With DFT (r2SCAN), we obtain for BaSrPdO4 (I4mm) a colour CIELAB (L*) of 49, a colour CIELAB (a*) of 22, a colour CIELAB (b*) of -5 and a colour CIELAB (C*) of 23.